Calculated properties

Within PBE0+SOC, rhombohedral Ga7P5As2 (space group R3m) is found to have a calculated bandgap energy of 2.50 eV.

Within HSEsol, tetragonal LiPd2Pt (space group P4/mmm) is found to have a calculated bandgap energy of 0.00 eV.

Lu2ZrInO (space group P4/mmm) (on the lattice of Y2ZrInO) was studied in HSEsol+SOC, where its calculated bandgap energy equals 0.00 eV.

rhombohedral Zn5Se2Te3 (space group R3m) was studied in HSE06 hybrid DFT, where its calculated bandgap energy equals 1.55 eV.

Within HSE06 hybrid DFT, Li4ZnAs2 (space group R-3m) is found to have a calculated bandgap energy of 1.35 eV.

Within revPBE0, two-layer pseudowollastonite (monocalcium silicate) (space group C2/c) ((001) in-plane biaxial strain of -1%) is found to have a calculated bandgap energy of 7.47 eV.

MgSc2SiO6 (space group R3) was studied in DFT-LDA, where its calculated bandgap energy equals 4.60 eV.

Within rev-vdW-DF2, orthorhombic Rh2Mo (space group Immm) is found to have a calculated bandgap energy of 0.00 eV. Measurements on Rh2Mo (ε, hexagonal, P63/mmc) find a band gap of 0 eV (a metal, no gap).

Within DFT-LDA, tetragonal AuPdTi (space group I4mm) is found to have a calculated bandgap energy of 0.00 eV.

Within HSE06 hybrid DFT, Rb2Li2SeTe (space group P4mm) (on the lattice of K2Li2SeTe) is found to have a calculated bandgap energy of 3.36 eV.

BSb (space group P63mc) was studied in HSEsol, where its calculated bandgap energy equals 1.30 eV.

Within SCAN, trigonal AlSc3O6 (space group P-3m1) is found to have a calculated bandgap energy of 3.41 eV.